Calculations on AlRhF6 [R-3] with DFT-r2SCAN (remark: without LO-TO splitting) yield a maximum zone-center phonon frequency (no LO-TO splitting) of 658 1/cm.
With r2SCAN+rVV10, we obtain for Sr8P5F [I-4] (remark: has imaginary modes; without LO-TO splitting) a maximum zone-center phonon frequency (no LO-TO splitting) of 262 1/cm.
With DFT-r2SCAN, we obtain for Cu2Sb-type MnFeAs (remark: without LO-TO splitting) a maximum zone-center phonon frequency (no LO-TO splitting) of 262 1/cm.
Calculations on Y4Zr3O12 [P-1] with DFT-r2SCAN (remark: without LO-TO splitting) yield a maximum zone-center phonon frequency (no LO-TO splitting) of 718 1/cm.
With DFT-r2SCAN, we obtain for P2Te2O9 [Cc] (remark: without LO-TO splitting) a maximum zone-center phonon frequency (no LO-TO splitting) of 1114 1/cm.
With DFT-r2SCAN, we obtain for Sr2GeO4 [P21/c] (remark: without LO-TO splitting) a maximum zone-center phonon frequency (no LO-TO splitting) of 800 1/cm.
With DFT-r2SCAN, we obtain for BaSm2PtO5 [P4/mbm] (remark: without LO-TO splitting) a maximum zone-center phonon frequency (no LO-TO splitting) of 728 1/cm.
With r2SCAN+U, we obtain for Cu2Mn(AsO4)2 [P-1] (remark: without LO-TO splitting) a maximum zone-center phonon frequency (no LO-TO splitting) of 858 1/cm.
With r2SCAN+U, we obtain for MnGaF5·2H2O [Imma] (remark: without LO-TO splitting) a maximum zone-center phonon frequency (no LO-TO splitting) of 3628 1/cm.
Calculations on Ag2P2O5F2 [C2/c] with r2SCAN+rVV10 (remark: without LO-TO splitting) yield a maximum zone-center phonon frequency (no LO-TO splitting) of 1229 1/cm.
Calculations on Li3(TeO3)(OH) [P2_1/m] with r2SCAN+rVV10 (remark: without LO-TO splitting) yield a maximum zone-center phonon frequency (no LO-TO splitting) of 3781 1/cm.
Calculations on ordered Ba0.5Sr0.5Te0.5Se0.5 [R3m] with r2SCAN+rVV10 (remark: without LO-TO splitting) yield a maximum zone-center phonon frequency (no LO-TO splitting) of 144 1/cm.
With r2SCAN+U, we obtain for CuCoCrF6 [P-31c] (remark: without LO-TO splitting) a maximum zone-center phonon frequency (no LO-TO splitting) of 540 1/cm.
Calculations on CaAuAs [P6_3/mmc] with DFT-r2SCAN (remark: without LO-TO splitting) yield a maximum zone-center phonon frequency (no LO-TO splitting) of 228 1/cm.
Calculations on K2ReI6 [P2_1/c] with r2SCAN+rVV10 (remark: without LO-TO splitting) yield a maximum zone-center phonon frequency (no LO-TO splitting) of 164 1/cm.
Calculations on BaMoO3 [Cm] with r2SCAN+U (remark: has imaginary modes; without LO-TO splitting) yield a maximum zone-center phonon frequency (no LO-TO splitting) of 669 1/cm.
Calculations on Ag2PdSnF8 [P-1] with DFT-r2SCAN (remark: without LO-TO splitting) yield a maximum zone-center phonon frequency (no LO-TO splitting) of 578 1/cm.
Calculations on HgNO2 [P2_1/c] with r2SCAN+rVV10 (remark: without LO-TO splitting) yield a maximum zone-center phonon frequency (no LO-TO splitting) of 1409 1/cm.
Calculations on GdCuS2 [P2_1/c] with DFT-r2SCAN (remark: without LO-TO splitting) yield a maximum zone-center phonon frequency (no LO-TO splitting) of 317 1/cm.
With r2SCAN+rVV10, we obtain for Zr2TiS6 [C2/m] (remark: without LO-TO splitting) a maximum zone-center phonon frequency (no LO-TO splitting) of 352 1/cm.
With r2SCAN+U, we obtain for maricite NaNiPO4 [Pnma] (remark: has imaginary modes; without LO-TO splitting) a maximum zone-center phonon frequency (no LO-TO splitting) of 1130 1/cm.
Calculations on BaCo2F6 [P-31m] with r2SCAN+U (remark: without LO-TO splitting) yield a maximum zone-center phonon frequency (no LO-TO splitting) of 448 1/cm.
With r2SCAN+U, we obtain for K3U2ZrO9 [P3m1] (remark: without LO-TO splitting) a maximum zone-center phonon frequency (no LO-TO splitting) of 824 1/cm.
With DFT-r2SCAN, we obtain for RbO2H2F [P-421m] (remark: without LO-TO splitting) a maximum zone-center phonon frequency (no LO-TO splitting) of 3162 1/cm.